Task: estimate the rev-vdW-DF2 result for the bond scission of adsorbed BHCl2 that gives BCl2* and H* on rhodium (211).
Answer: B-H distance in the transition state (breaking bond) 1.91 Å, magnitude of the transition state's imaginary frequency (rigid slab) 393 cm-1, net Bader charge on the adsorbate in the transition state -0.15 e and zero-point correction to the forward barrier -0.08 eV

Task: estimate the rev-vdW-DF2 result for the bond scission of adsorbed BH3 that gives BH2* and H* on molybdenum (111).
Answer: B-H distance in the transition state (breaking bond) 1.66 Å, magnitude of the transition state's imaginary frequency (rigid slab) 489 cm-1, net Bader charge on the adsorbate in the transition state -0.92 e and zero-point correction to the forward barrier -0.07 eV